{"formula": "gas-phase reaction SnCl2(OH2) → SnCl2 + H2O", "xc": "a collision-limit estimate on ωB97M(2)//PBE0-D3(BJ)", "remark": "not checked against measurements", "log10 of the upper-bound first-order rate constant (s⁻¹) in the high-pressure limit at 200 °C": 10.0, "log10 of the upper-bound first-order rate constant (s⁻¹) in the high-pressure limit at 300 °C": 11.2, "log10 of the upper-bound first-order rate constant (s⁻¹) in the high-pressure limit at 400 °C": 12.0}